{"compound": "ordered Cd0.5Hg0.5Se0.5Te0.5", "space_group": "P3m1", "system": "neutral mercury monovacancy (V_Hg), 36 atoms per supercell, pure elements as reference", "method": "GGA-PBE", "formation energy [eV]": 1.93}